Calculated properties

r2SCAN on r2SCAN+rVV10 geometries gives a C atom (bonded to 3 H and O) of intact adsorbed SiMe3(OMe) on clean anatase-TiO2(101) slab (coverage 0.86 per nm²) a Bader charge of C (ground state) of 0.41 e, a Bader charge of C (with the core hole, counting its charge) of -0.64 e and an adsorbate's gain of Bader electrons with the core hole (which overstates the charge transfer) of 0.10. DD-PBE0 on HSE06 geometries gives the nitrogen-silicon pair (N_{O}–Si_{Zr}) in monoclinic ZrO2 (P2_1/c, monoclinic) (charge 0, spin 1/2, on the O site with 4 Zr at a mean 2.21 Å, about C1 symmetry, nucleus: O with 3 Zr at 2.05 to 2.15 Å, 3.24 Å from the atom with the most spin) (remark: this charge is never the stable one) an isotropic ¹⁷O hyperfine coupling a of -1.98 MHz, an axial ¹⁷O hyperfine coupling b (A∥ = a + 2b) of -1.83 MHz, a quadrupole coupling eQVzz/h of ¹⁷O of -0.66 MHz and a net spin on the atom (in its Voronoi cell) of 0.012 electrons. harmonic transition-state theory on RPBE//rev-vdW-DF2 predicts that the decomposition of surface-bound NHN to surface-bound N2 and hydrogen adatom on Pt(111) (remark: the saddle is mainly another motion than the bond's breaking) has a log10 of the forward rate constant in s⁻¹ (200 °C) of 7.9, a log10 of the forward rate constant in s⁻¹ (300 °C) of 9.0, a log10 of the forward rate constant in s⁻¹ (400 °C) of 9.7 and a log10 of the backward rate constant in s⁻¹ (300 °C, per site at unit coverages) of -3.8. r2SCAN+rVV10 gives wurtzite-type AlN with boron substituted on 8.33% and lanthanum on 8.33% of the cation sites (stress-free, one quasi-random Al40B4La4N48 cell, uniform polarization reversal through the layered hexagonal structure) (remark: not checked against measurements) a switching barrier of 300.8 meV per formula unit, an energy of the reversed state relative to the start, with the dopants left in place of -3.6 meV per formula unit and a spontaneous polarization (half the charge switched along c) of 128.9 μC/cm². r2SCAN on HSE06 geometries gives the nitrogen-strontium pair (N_{O}–Sr_{Hf}) in baddeleyite-type HfO2 (charge +2, spin 1/2, on the O site with 3 Hf at a mean 2.08 Å, about C1 symmetry, nucleus: O with 1 N at 1.34 Å, 2 Hf at 2.14 to 2.36 Å and 1 Sr at 2.37 Å, 1.34 Å from the atom with the most spin) (remark: in a test radical the isotropic part was over 25% off the all-electron value) an isotropic ¹⁷O hyperfine coupling a of -23.5 MHz and an axial ¹⁷O hyperfine coupling b (A∥ = a + 2b) of -25.0 MHz. HSE06 on r2SCAN geometries predicts that a Zn atom (bonded to 4 O; 3.86 Å from the defect) at an O vacancy (charge +2; the missing O was bonded to 2 Ga and 1 Zn; nearest metals Zn at 2.0 Å, Ga at 2.3 Å, Ga at 2.6 Å, In at 3.0 Å and Ga at 3.7 Å) in a-In–Ga–Zn–O with cation ratio In:Ga:Zn = 1:4:1 (remark: such values missed their lab check; a learned potential made the glass; includes a lasting rearrangement of the glass) has a quadrupole coupling C_Q of ⁶⁷Zn of -15.5 MHz. r²SCAN predicts that an O atom (bonded to 1 In and 2 Ga at 1.91 to 2.29 Å) in a-In–Ga–Zn–O with cation ratio In:Ga:Zn = 3:2:1 (defect-free, quenched sample 4) (remark: such values missed their lab check; a learned potential made the glass; the sign means little, as η is near 1) has a quadrupole coupling C_Q of ¹⁷O of -4.48 MHz and a field-gradient asymmetry η of 0.99. r2SCAN+rVV10 predicts that a top Li atom (originally bonded to 5 F) carrying 1 THF on (100) LiF surface (1.18 nm² cell) has a Bader charge of the Li atom of 0.92 e, a total Bader charge of the ligands of -0.01 e, an outward displacement of the Li atom of 0.25 Å, a length of the Li atom's shortest bond to the surface of 2.01 Å and a number of the Li atom's remaining bonds to the surface of 5. binary-encounter-Bethe (BEB) theory on Hartree-Fock orbitals with an ωB97M-V threshold predicts that gaseous GaMe2I (name: iododimethylgallium) (remark: this method missed its lab check) has a peak total electron-impact ionization cross section of 14.1 Å². r²SCAN gives an unsupported Ø 1.09 nm nanowire with [110] axial orientation, made of Ru2Al3 (I4/mmm, tetragonal) (30 atoms per repeat, as Al18Ru12) (remark: magnetic here, unlike the bulk, perhaps spuriously) a mean change in bond length on relaxing from the ideal cut of -1.1 % and a largest distance between nuclei across the wire of 10.3 Å. r²SCAN predicts that Au interstitial in a-SiO2 (charge -1, mean over cells' lowest sites) (remark: a learned potential made the glass) has a Bader charge of Au of -0.64 e and a net spin moment of 0.0 μB. r²SCAN gives oxygen vacancy near the a-La2O3/a-SiO2 interface (6.1 Å into the amorphous La2O3 from interface 1) (remark: one site in one model; the glass itself may hold the carrier; a lower electronic state wasn't relaxed; includes a wider rearrangement of the stack; the same calculation in HSE06 missed its lab check) a transition level above valence band of amorphous La2O3 (+1/0) of 3.21 eV and a transition level above valence band of amorphous La2O3 (0/-1) of 3.20 eV. r2SCAN on HSE06 geometries gives Ge on Si's site next to interstitial Cu in alpha-quartz SiO2 (P3221) (charge +2, spin 1/2, about C1 symmetry) a net spin on all the Cu atoms of 0.70 electrons, a net spin on all the Ge atoms of 0.00 electrons, a net spin on all the O atoms of 0.30 electrons and a net spin on all the Si atoms of 0.00 electrons. PBEsol ΔSCF on r2SCAN+rVV10 geometries gives a surface W atom (bonded to H and 10 W, and to C of the adsorbate; level with the adsorbate-free surface's top heavy atom; one of 2 alike) beside intact adsorbed (2,4-dimethylpentadienyl)(ethylcyclopentadienyl)ruthenium on bare W(110) (coverage 0.88 per nm²) (remark: its lab check passed, but had no case like this; partly dissociated, with a bond stretched by over 18%) a core-level W 4f7/2 binding energy (from the Fermi level, calibrated to one measured line) of 31.29 eV and a core-level W 4f7/2 binding-energy shift (relative to the substrate's own line) of -0.10 eV. PBEsol on r2SCAN+rVV10 geometries gives a freestanding AlN thin film with (10-10) orientation and 6 cation layers derived from the wurtzite structure (P63mc) (3×2 cell, bare, doped with 1 La for Al per 92 Å² cell, dopants in the outermost cation layer) (remark: the same calculation in r2SCAN+rVV10 missed its lab check) a segregation energy from the film's middle (negative if favorable) of -3.921 eV per La. RPBE//r2SCAN+rVV10 gives the ligand transfer F* + SiCl3(CH3) → Cl* + SiFCl2(CH3), which hands Cl to a top Hf atom (originally bonded to 6 F) on (100) HfF4 surface (1.52 nm² cell) (remark: r2SCAN+rVV10 missed its lab check on barriers) an activation barrier (from the adsorbed state) of 0.80 eV, a transition-state energy (relative to the separated reactants) of 1.32 eV and a reverse barrier (from the adsorbed products) of 0.65 eV. r2SCAN+rVV10 predicts that Si2H6 at the CH3-terminated Si(111) surface, one CH3 per topmost Si (coverage 0.87 per nm², intact) has a shortest nonbonded distance from adsorbate Si to surface H of 3.06 Å, a largest change in Si-Si bond length on adsorption of 0.014 Å and a largest change in Si-H bond length on adsorption of 0.001 Å. transition-state theory on ωB97M-V predicts that the gas-phase reaction Ir(iPr-amd)(chd) + NH3 → Ir(NH2)(chd) + HiPr-amd (chd: 1,3-cyclohexadiene, iPr-amd: N,N'-diisopropylacetamidinato) (remark: not checked against measurements; the saddle lies below the separated products; the barrier from the reactants' complex may be much higher) has a log10 of the rate per molecule in s⁻¹ under 100 Pa of the co-reactant (200 °C) of -1.7, a log10 of the rate per molecule in s⁻¹ under 100 Pa of the co-reactant (300 °C) of -1.1 and a log10 of the rate per molecule in s⁻¹ under 100 Pa of the co-reactant (400 °C) of -0.6. rev-vdW-DF2 predicts that a 3-atom Bi cluster on a free monolayer of MoS2, with one top S in 16 missing (lowest form found, unreacted with the surface) (remark: the same calculation in r2SCAN+rVV10 missed its lab check; each separated part has a vacancy of its own) has a binding energy per atom against isolated adatoms (positive if bound) of -0.82 eV and an energy to detach one atom as an isolated adatom of -0.64 eV. r²SCAN gives an O atom (bonded to 1 Ga and 2 Zn; 2.94 Å from the defect) at interstitial H (charge +1; as a hydroxyl; nearest metals Zn at 2.4 Å, Zn at 2.4 Å, Zn at 2.5 Å, Ga at 2.6 Å and Zn at 2.6 Å) in a-In–Ga–Zn–O with cation ratio In:Ga:Zn = 1:3:6 (remark: not checked against measurements; a learned potential made the glass; without the cell's charged background, about 0.2 eV higher per unit of positive charge; with the core hole its sign may differ) an initial-state O 1s binding-energy shift (relative to its element's mean in the defect-free film) of -0.07 eV and an initial-state O 1s binding-energy shift (relative to the same atom without the defect) of -0.20 eV. ωB97M-V//ωB97X-D3(BJ) predicts that the prereaction complex for the ligand exchange W(CH3)2F4(g) + Al(CH3)3(g) → W(CH3)3F3(g) + Al(CH3)2F(g) (singlet) (remark: not checked against measurements) has an enthalpy at 298 K relative to the separated reactants of -54.7 kJ/mol. DD-PBE0 on r2SCAN geometries predicts that Rh interstitial in a-Si2N2O (charge +3, Fermi level at mid-gap, mean over cells' lowest sites) (remark: not checked against measurements; a learned potential made the glass; the guest binds to a flaw of the glass in some cells) has a solution energy (against a free Rh atom) of 2.79 eV. HSE06 gives Ga on Hf's site next to Ga on Hf's site in HfZrO4 (Pc) (polar orthorhombic phase, Hf and Zr in alternate (001) planes, charge -1, spin 1/2, about C1 symmetry, nucleus: Zr with 7 O at 2.03 to 2.29 Å, 2.19 Å from the atom with the most spin) (remark: this charge is never the stable one; the isotropic part lacks core polarization) an axial ⁹¹Zr hyperfine coupling b (A∥ = a + 2b) of -0.45 MHz. HSE06 on r2SCAN+rVV10 geometries predicts that substitutional La on the Zr site with a paired O vacancy at the 180° domain boundary on the (010) plane in polar Pca2₁ ZrO2 (with the tetragonal pattern kept and the polar layers in register, charge +1, defect at (0, 0, 0) and (0.25, -0.25, -0.25) of the non-polar parent's cell, 3-fold O site, one defect per 54 Å² of wall, wall moving with oxygen staying in its cation tetrahedron) (remark: not checked against measurements) has a barrier for the same area of wall without the defect of 0.041 eV. TASK predicts that O-site N near the a-HfO2/a-In2O3 interface (2.3 Å into the amorphous In2O3 from interface 1) (remark: one site in one model; one charge is only metastable; the glass itself may hold the carrier; includes a wider rearrangement of the stack; an unsure charge correction; its depth differs with its charge; the same calculation in HSE06 missed its lab check) has a transition level above valence band of amorphous In2O3 (+7/+5) of -0.09 eV. r²SCAN predicts that an unsupported (010) film with a thickness of 1.24 nm, made of TiSi2 (Fddd, orthorhombic) (with a the shortest axis and c the longest, 18 atomic layers, both faces Si-terminated and cut 0.72 Å above the next Ti layer, with 4.9 N atoms/nm² adsorbed in an ordered layer on the top face, 300 K, current along [100], by projection on atomic spheres) (remark: partly reconstructed from the ideal cut) has a share of the ballistic conductance (layer 12 from the top, Si) of 1.6 %, a share of the ballistic conductance (layer 13 from the top, Si) of 1.2 %, a share of the ballistic conductance (layer 14 from the top, Ti) of 13.3 %, a share of the ballistic conductance (layer 15 from the top, Si) of 1.6 %, a share of the ballistic conductance (layer 16 from the top, Si) of 1.9 % and a share of the ballistic conductance (layer 17 from the top, Ti) of 19.3 %. ωB97M-V/SMD//B3LYP-D4 gives the first transition state in the aqueous cleavage of the Si-O bond of Si((CH2)3NH2)(OH)2-OSiH3 (a cluster model of a low-k film or a silane's monolayer) by acid hydrolysis with H3O⁺ (3 further explicit waters, etchant at 1 mol/L, associative path; at this point: Si-O forms) (remark: a structure keeps a stray imaginary mode) a Si-O Wiberg bond order (bond to the leaving group) of 0.58, an intrinsic atomic orbital charge on the central Si of 1.77 e, an intrinsic atomic orbital charge on the leaving O of -1.02 e and a Si-O Wiberg bond order (forming bond) of 0.25. RPBE//rev-vdW-DF2 gives SiH3Cl* dissociation to SiH3* and Cl* on the Ni/Si-terminated NiSi(111) surface at a preadsorbed CH2CHCH2 coverage of 1.7 nm⁻² (1.16 nm² cell) a reverse activation barrier from the separately adsorbed products of 1.60 eV and an energy of the transition state relative to the gas-phase reactant of 0.51 eV. r2SCAN+rVV10 gives Ni at the CSL interface of Rh(111) with two graphene layers (one solute atom per 0.81 nm², matched at 13:16 surface cells, rotated by 13.9°, graphene strained by -1.6% and -1.6%) (remark: not checked against measurements; an idealized interface, with no sites tried inside the graphene; the host has moments that may be an artifact) a free-surface segregation energy from a substitutional site in bulk Rh (negative if bound) (solute on the Rh fracture surface) of -0.22 eV. RPBE on r2SCAN geometries predicts that vacancy-mediated migration of iron in IrO2 (P4_2/mnm, tetragonal) (on Ir's site, paired with a vacancy of Ir, rich limits set by the pure elements or spontaneous vacancies, ignoring other compounds) (remark: the same calculation in r2SCAN missed its lab check; a saddle isn't fully relaxed; a lower path may be missing; diffusion in real samples may be far faster) has an activation energy of diffusion with equilibrium vacancies (Ir-rich) of 6.01 eV and an activation energy of diffusion with equilibrium vacancies (O-rich) of 4.18 eV. r2SCAN-D4/SMD//B3LYP-D4 predicts that H3O⁺-mediated V–O bond hydrolysis in VO(OH)2–OVO(OH)2 (V2O5 cluster model) in aqueous solution (3 further explicit waters, etchant at 1 mol/L, hydrolysis) (remark: this method missed its lab check; includes the metal's uptake of water; the metal may hold too few waters; forms with a further bridge, which can be much lower, were left out) has a Gibbs energy of the product complex relative to the separated reactants (25 °C) of 66.5 kJ/mol. r²SCAN gives a Ga atom (bonded to 4 O at 1.82 to 1.91 Å) in a-In–Ga–Zn–O with cation ratio In:Ga:Zn = 10:1:1 (defect-free, quenched sample 7) (remark: such values missed their lab check; a learned potential made the glass) a quadrupole coupling C_Q of ⁷¹Ga of 17.9 MHz and a field-gradient asymmetry η of 0.08.